DFT results

## ZnGeP2 (space group R3m, no. 160)
HSE06 results
average DOS within approximately ±0.4 eV of the Fermi level: 0.046 states/eV per atom

## Ni6MoNb (space group P-6m2, no. 187), periodic 1/1 multilayer
LDA results
average DOS within approximately ±0.4 eV of the Fermi level: 0.807 states/eV per atom

## Rh3Zr2Hf (space group Immm, no. 71)
vdW-DF2 results
average DOS within approximately ±0.4 eV of the Fermi level: 0.538 states/eV per atom

## Fe2YLaC4 (space group P1, no. 1), periodic 2/2 multilayer
HSE06 results
average DOS within approximately ±0.4 eV of the Fermi level: 0.224 states/eV per atom
electron spin polarization in an energy window around E_F: -19.86 %
largest single-site spin moment (m_max): 1.952 μ_B

## TiTa (space group P-3m1, no. 164), periodic 2/2 multilayer
PBEsol results
average DOS within approximately ±0.4 eV of the Fermi level: 1.357 states/eV per atom

## GaRhCoMo (space group P4/mmm, no. 123), periodic 2/2 multilayer
PBEsol results
average DOS within approximately ±0.4 eV of the Fermi level: 0.857 states/eV per atom
electron spin polarization in an energy window around E_F: 10.39 %
largest single-site spin moment (m_max): 0.690 μ_B

## AlV4W (space group F-43m, no. 216)
PBEsol results
average DOS within approximately ±0.4 eV of the Fermi level: 1.216 states/eV per atom

## Ti2W2Co2CuAg (space group Pm), 2 + 2 superlattice
BEEF-vdW results
average DOS within approximately ±0.4 eV of the Fermi level: 0.827 states/eV per atom

## AlCoRuNb (space group F-43m, no. 216)
optB88-vdW results
average DOS within approximately ±0.4 eV of the Fermi level: 0.672 states/eV per atom
electron spin polarization in an energy window around E_F: 39.24 %
largest single-site spin moment (m_max): 0.770 μ_B

## Ga2K2O2TeS (space group Pmm2, no. 25), periodic 3/3 multilayer
PBEsol results
remark: doubtful: the k-mesh, or the interpolation on it, may be too coarse
average DOS within approximately ±0.4 eV of the Fermi level: 0.173 states/eV per atom

## CoZrGe (space group Pnma, no. 62)
optB88-vdW results
average DOS within approximately ±0.4 eV of the Fermi level: 0.728 states/eV per atom

## La2Y2PTeSe2 (space group P2/m), 2 + 2 superlattice
r2SCAN results
average DOS within approximately ±0.4 eV of the Fermi level: 0.427 states/eV per atom

## Fe2CoGe (space group F-43m)
LAK results
average DOS within approximately ±0.4 eV of the Fermi level: 0.648 states/eV per atom
electron spin polarization in an energy window around E_F: -48.21 %
largest single-site spin moment (m_max): 2.879 μ_B

## In2AuCuPd6 (space group C2, no. 5), periodic 1/1 multilayer
PBEsol results
average DOS within approximately ±0.4 eV of the Fermi level: 0.433 states/eV per atom

## ZnAuSr (space group Pnma, no. 62)
r2SCAN+SOC results
average DOS within approximately ±0.4 eV of the Fermi level: 0.538 states/eV per atom

## ordered ZnSe0.5S0.5 (space group P4/mmm, no. 123), periodic 3/3 multilayer
LDA results
average DOS within approximately ±0.4 eV of the Fermi level: 0.260 states/eV per atom